First-principles data

When trigonal Sr5Nb2V2O15 in P3m1 is calculated with r2SCANh (remark: doubtful: it includes the strain energy of another functional's geometry), the enthalpy of mixing ΔH_mix from the P-3m1 end members Sr5Nb4O15 and Sr5V4O15 is 8.029 meV per atom. We ran PET-OMAD-S (machine-learned potential) on trigonal Sr5NbV3O15 in P3m1 (remark: doubtful: the cell and its end members may not have kept one structure) and found that its enthalpy of mixing ΔH_mix from the P-3m1 end members Sr5Nb4O15 and Sr5V4O15 is -9.36 meV per atom. We ran hybrid DFT (HSE06) on trigonal Sr5Nb3VO15 in P3m1 (remark: doubtful: the cell and its end members may not have kept one structure) and found that its enthalpy of mixing ΔH_mix from the P-3m1 end members Sr5Nb4O15 and Sr5V4O15 is -9.93 meV per atom.